First-principles data

Calculations on a Ge monovacancy in the vicinity of the Si0.75Ge0.25(001)/SiO2 interface with Si0.75Ge0.25 epitaxially strained to Si (6.3 Å from interface 1 on the Si0.75Ge0.25 side, at a site with 1 Ge and 3 Si nearest neighbours) with HSE06 (remark: one site in one model; one charge is only metastable; a nearby site is lower; a lower state of another sort isn't counted; this method missed its lab check) yield an E_T,vert(+1→0) − E_V(Si0.75Ge0.25) of 0.10 eV, an ionic relaxation energy in charge state 0 after a vertical transition from charge state +1 of 0.17 eV and an offset ΔQ of the potential energy minima in the configuration coordinate diagram, +1/0 of 8.6 amu^½ Å. Calculations on a Si vacancy (V_Si) near the interface of a coherent Si0.75Ge0.25 film on Si(001) (0.7 Å from interface 1 on the Si0.75Ge0.25 side, at a site with 1 Ge and 3 Si nearest neighbours) with HSE06 (remark: one site in one model; this method missed its lab check; includes rebonding) yield an E_T,vert(-1→-2) − E_V(Si0.75Ge0.25) of 0.98 eV, an ionic relaxation energy in charge state -2 after a vertical transition from charge state -1 of 0.29 eV, an E_T,vert(-2→-1) − E_V(Si0.75Ge0.25) of 0.42 eV, an ionic relaxation energy in charge state -1 after a vertical transition from charge state -2 of 0.27 eV and an offset ΔQ of the potential energy minima in the configuration coordinate diagram, -1/-2 of 7.1 amu^½ Å.